| crystal | case | functional | remark | Ga 1s binding energy shift without final-state effects, relative to the Ga average in the defect-free film [eV] | initial-state chemical shift of the Ga 1s XPS binding energy from the same atom's defect-free value [eV] |
|---|---|---|---|---|---|
| amorphous In-Ga-Zn-O (In:Ga:Zn = 1:4:1) | Ga atom (bonded to 5 O; 2.73 Å from the defect) at interstitial H (charge +1; as a hydroxyl; nearest metals Ga at 2.5 Å, Ga at 2.5 Å, Ga at 2.7 Å, Ga at 2.7 Å and Ga at 2.8 Å) | r²SCAN | not checked against measurements; a learned potential made the glass; without the cell's charged background, about 0.2 eV higher per unit of positive charge; with the core hole its sign may differ | 0.15 | 0.18 |
| amorphous InGaZnO4 | Ga atom (bonded to 5 O; 3.95 Å from the defect) at an O vacancy (charge 0; the missing O was bonded to 1 Ga and 2 Zn; nearest metals Zn at 1.8 Å, Zn at 2.4 Å, Ga at 3.5 Å, Zn at 3.6 Å and Zn at 3.6 Å) | r²SCAN | not checked against measurements; a learned potential made the glass; it may ionize in a larger cell; includes a lasting rearrangement of the glass; with the core hole its sign may differ | 0.04 | -0.08 |
| amorphous In-Ga-Zn-O (In:Ga:Zn = 1:3:2) | Ga atom (bonded to 5 O; 3.93 Å from the defect) at an O vacancy holding one H (charge +1; as H on metal; the missing O was bonded to 1 Ga and 3 Zn; nearest metals Ga at 1.7 Å, Zn at 2.1 Å, Zn at 2.1 Å, Zn at 2.3 Å and Ga at 3.0 Å) | r²SCAN | not checked against measurements; a learned potential made the glass; without the cell's charged background, about 0.2 eV higher per unit of positive charge; with the core hole its sign may differ | 0.01 | 0.08 |
| amorphous Ga-Zn oxide (Ga:Zn = 5:1) | Ga atom (neighbours O at 1.85, 1.86 and 1.88 Å; H at 1.69 and 1.76 Å; nearest metal Ga at 2.86 Å; 1.64 Å from the defect) at an O vacancy holding two H (charge 0; as two H on metals; the missing O was bonded to 3 Ga; nearest metals Ga at 1.6 Å, Ga at 2.0 Å, Ga at 2.1 Å, Ga at 3.5 Å and Ga at 3.5 Å) | r²SCAN | not checked against measurements; a learned potential made the glass; with the core hole its sign may differ | 0.47 | 0.48 |
| amorphous In-Ga-Zn-O (In:Ga:Zn = 2:1:2) | Ga atom (bonded to 4 O; to 5 O without the defect; 2.46 Å from the defect) at an O vacancy holding two H (charge 0; as two H on metals; the missing O was bonded to 1 In, 1 Ga and 2 Zn; nearest metals Zn at 2.0 Å, Zn at 2.0 Å, Ga at 2.5 Å, In at 2.8 Å and Zn at 3.1 Å) | r²SCAN | not checked against measurements; a learned potential made the glass; includes a lasting rearrangement of the glass; with the core hole its sign may differ | 0.15 | 0.41 |
| amorphous Ga2O3 (a-Ga2O3) | Ga atom (bonded to 4 O; 2.85 Å from the defect) at an O vacancy (charge 0; the missing O was bonded to 3 Ga; nearest metals Ga at 1.5 Å, Ga at 1.7 Å, Ga at 2.0 Å, Ga at 2.8 Å and Ga at 3.1 Å) | r²SCAN | not checked against measurements; a learned potential made the glass; with the core hole its sign may differ | 1.03 | 0.37 |
| a-In-Ga-O (cation ratio In:Ga = 1:5) | Ga atom (bonded to 5 O; 2.49 Å from the defect) at interstitial H (charge +1; as a hydroxyl; nearest metals In at 2.4 Å, Ga at 2.5 Å, In at 2.6 Å, Ga at 3.0 Å and Ga at 3.4 Å) | r²SCAN | not checked against measurements; a learned potential made the glass; without the cell's charged background, about 0.2 eV higher per unit of positive charge; with the core hole its sign may differ | 0.00 | 0.24 |
| amorphous In-Ga-Zn-O (In:Ga:Zn = 1:1:2) | Ga atom (bonded to 4 O; 2.60 Å from the defect) at interstitial H (charge -1; as H on metal; nearest metals Zn at 1.7 Å, In at 2.1 Å, Zn at 2.3 Å, Ga at 2.6 Å and In at 3.2 Å) | r²SCAN | not checked against measurements; a learned potential made the glass; usually not the lowest form at this charge; without the cell's charged background, about 0.2 eV higher per unit of positive charge; with the core hole its sign may differ | -0.15 | -0.13 |